First-principles data

substitutional Ru on Al sites at the NiAl(110)/3C-SiC(111) interface (Si-terminated SiC), substituting on the most compressed Al site, one solute atom per 1.16 nm², matched at 10:14 surface cells, rotated by 10.9°, SiC strained by 1.4% and -0.6%
functional: r²SCAN
remark: not checked against measurements; an idealized interface, with no sites tried inside the SiC
segregation energy from a substitutional site in bulk NiAl (negative if bound): 0.08 eV

Mn-for-Ni substitution at the Σ7 (321)[-111] STGB of CsCl-type NiAl, replacing Ni at the most open boundary site, coverage of one solute atom per 0.92 nm²
functional: r²SCAN
remark: not checked against measurements
segregation energy from a substitutional site in bulk NiAl (negative if bound): -0.56 eV